Calculated properties

DD-r2SCAN run on 4H-carborundum, silicon vacancy complexed with a vanadium-for-silicon substitution, Si_h–Si_k site pair, M(q = 0) = 1 μ_B, M(q = -1) = 2 μ_B (remark: the same atoms are lower as another defect; the spin is unsure; may be a broken-symmetry spin state; such barriers missed their lab check, and real ones can be far lower) finished: Marcus barrier for electron capture in charge state 0 = 2.00 eV, classical h⁺ capture barrier (CCD curve crossing, q_initial = -1) = 2.24 eV, E_b (Marcus), hole capture, q = -1 = 2.14 eV
r²SCAN run on hexagonal lanthanum sesquioxide, Cr_La center, M_tot = 1 μ_B at q = +2, M_tot = 2 μ_B at q = +1 (remark: such barriers missed their lab check, and real ones can be far lower) finished: Marcus barrier for electron capture in charge state +2 = 1.05 eV